{"formula": "BaSbO3", "sg": "I4/m", "case": "(101) surface", "xc": "DFT-r2SCAN", "surface energy per unit area [J/m²]": 0.3}
{"formula": "ScOF", "sg": "P2_1/m", "case": "temperature: 300", "xc": "DFT-HSE06", "lattice contribution to the thermal conductivity at 300 K, maximum over all directions (Boltzmann transport, HSE06) [W/m·K]": 9.96, "average lattice thermal conductivity without isotope scattering at 300 K from the Boltzmann transport equation using HSE06 [W/m·K]": 9.32, "proportion of heat-carrying phonon scattering due to 4-phonon interactions at 300 K (Peierls-Boltzmann equation, HSE06 hybrid functional) [%]": 5.9, "phonon mean free path at which the normalized cumulative κL reaches 0.5 (BTE with HSE06, T = 300 K) [nm]": 20.6, "phonon thermal conductivity along a at 300 K from the BTE with HSE06 force constants [W/m·K]": 8.27, "bb component of the lattice thermal conductivity tensor at 300 K (BTE with HSE06 force constants) [W/m·K]": 9.94}